DFT results

Crystal  Space group  Case  Functional  Remark  Q_int (equilibrium, W-rich, from the most stable site) [eV]  Q_int (equilibrium, C-rich, from the most stable site) [eV]
C1 W1  P-6m2  Mg solute, element-rich limits at μ_i = μ_i(pure element) or where a vacancy formation energy reaches zero, other compounds neglected  optB86b-vdW on r²SCAN geometries  not checked against measurements  7.54  8.03